Computed values

r2SCAN on HSE06 geometries gives F replacing O paired with Ti replacing Hf in HfO₂ [Pca2₁] (charge 0, spin 1/2, on the O site with 3 Hf at a mean 2.10 Å, about C1 symmetry, nucleus: O with 1 Ti at 2.10 Å and 3 Hf at 2.12 to 2.23 Å, 2.1 Å from the atom with the most spin) (remark: the electron may be partly the host's own) a ¹⁷O NQCC of -0.97 MHz and an integrated spin magnetization in the atom's Voronoi volume of 0.017 electrons.

PBEsol on HSE06 geometries gives Mg replacing Al paired with interstitial Cu in alpha-Al₂O₃ (charge -1, spin 1/2, about C3 symmetry, nucleus: O with 4 Al at 1.81 to 2.00 Å, 4.38 Å from the atom with the most spin, mean of 3 alike) (remark: this charge is never the stable one; the sign means little, as η is near 1) a ¹⁷O NQCC of -2.06 MHz.